r2SCAN meta-GGA run on SnRh2S3 (space group #164) finished: Im ε_inter at ħω = 3 eV = 14, Im ε_inter at ħω = 5 eV = 7.7
r2SCAN meta-GGA run on Ca5Ge3 (space group I4/mcm) finished: Im ε_inter at ħω = 3 eV = 13, Im ε_inter at ħω = 5 eV = 5.6